Calculated properties

MgHfBi (space group P4/nmm) by DFT (PBEsol) -> incompressibility 69 GPa
Ti$_3$MoC$_3$N (space group Amm2) by DFT (PBEsol) -> DOS within ~0.2 eV of E$_F$ 0.370 states/eV per atom, G$_{VRH}$ 206.1 GPa, E$_{Hill}$ 502.2 GPa, isotropic Poisson ratio (VRH) 0.218, v$_L$ (polycrystal) 9.648 km/s, transverse sound velocity v$_t$ of the polycrystalline aggregate 5.792 km/s
MgNi$_2$Si$_2$ (space group I4/mmm) by DFT-LDA -> DOS within ~0.2 eV of E$_F$ 0.471 states/eV per atom
Ga2Al3Sb5 (space group C2) by DFT (PBEsol) -> transverse sound velocity v$_t$ of the polycrystalline aggregate 2.504 km/s, θ$_D$^el 269.7 K